Computed values

half-Heusler MgCuSb by GGA-PBEsol -> electron-phonon coupling constant λ 0.135, mean free path le of conduction electrons at room temperature 22.89 nm